ordered AlAs0.25Sb0.75 in Cmmm, no. 65 was studied in LAK, where its DOS within ~0.2 eV of EF equals 0.428 states/eV per atom.

Within revTPSS, Fe5Ni in P-3m1, no. 164 is found to have a DOS within ~0.2 eV of EF of 0.955 states/eV per atom, a spin polarization near the Fermi level of -66.64 % and a maximum site-projected spin moment of 2.619 Bohr magnetons.

PtIrSi2 in Pmn2_1, no. 31 was studied in PBE, where its DOS within ~0.2 eV of EF equals 0.130 states/eV per atom.

Sr2Y2CP2 in P-6m2, no. 187 was studied in r2SCAN, where its DOS within ~0.2 eV of EF equals 0.127 states/eV per atom.

Within PBE, PdCo2 in C2/c, no. 15 is found to have a DOS within ~0.2 eV of EF of 0.945 states/eV per atom, a spin polarization near the Fermi level of -72.15 % and a maximum site-projected spin moment of 1.833 Bohr magnetons.

LiCu2 in P6/mmm, no. 191 was studied in r2SCAN, where its DOS within ~0.2 eV of EF equals 0.266 states/eV per atom and its Fermi-surface average of vF equals 10.39 10⁵ m/s.

trisodium antimonide (Na3Sb) in Pmm2, no. 25 (at 4 GPa) was studied in PBEsol (remark: doubtful), where its DOS within ~0.2 eV of EF equals 0.190 states/eV per atom and its Fermi-surface average of vF equals 7.560 10⁵ m/s.

LiTaNCl in P-6m2, no. 187 was studied in PBEsol, where its DOS within ~0.2 eV of EF equals 0.525 states/eV per atom.